## CoNiF₄ (Cmmm, no. 65)
mBJ results
magnetic moment: 0.17 μ_B/atom

## GaFe₃O₆ (R3, no. 146), cell parameters taken from InFe₃O₆
r2SCAN+rVV10 results
magnetic moment: 0.50 μ_B/atom

## MnZnS2 (Cm), +2% biaxial strain in the (010) plane
DFT-HSE06 results
magnetic moment: 0.00 μ_B/atom

## V2FeAu (P4/mmm), at 4 GPa
DFT-PBEsol results
remark: doubtful
magnetic moment: 0.17 μ_B/atom

## Co2Cu (P4/mmm)
TPSS results
magnetic moment: 1.21 μ_B/atom

## ReTe₂ (P3̄m1, no. 164)
rev-vdW-DF2 results
magnetic moment: 0.34 μ_B/atom

## La₂RuAlO₆ (P4/mmm, no. 123), P = 4 GPa
DFT-HSE06 results
remark: doubtful
magnetic moment: 0.10 μ_B/atom

## Fe₂Bi₃O₇ (Cc, no. 9)
DFT-r2SCAN results
magnetic moment: 0.06 μ_B/atom

## MnFe2Pd4Ni5 (Pmm2), -1.2% biaxial strain in the (100) plane
DFT-PBEsol results
magnetic moment: 1.17 μ_B/atom

## antifluorite K₂OsBr₆, uniaxial [001] strain of -1%
DFT-PBEsol results
magnetic moment: 0.22 μ_B/atom

## MnS (P6₃/mmc, no. 194), uniaxial [0001] strain of -3.6%
HSEsol results
magnetic moment: 0.00 μ_B/atom

## CsVI₃ (P6₃/mmc, no. 194), magnetic ordering: ferromagnetic
revPBE results
magnetic moment: 0.60 μ_B/atom

## Rb₃V₂O₂F₇ (C2/c, no. 15)
DFT-r2SCAN results
magnetic moment: 0.14 μ_B/atom

## VSnS₄ (P3m1, no. 156), under biaxial strain of -2.25% in the (0001) plane, other dimensions fixed
LDA+U results
magnetic moment: 0.17 μ_B/atom

## ZrFe6Si6 (P6/mmm)
DFT-PBEsol results
remark: not the ground state
magnetic moment: 0.57 μ_B/atom

## TaTiO4 (Cmmm)
revPBE results
magnetic moment: 0.13 μ_B/atom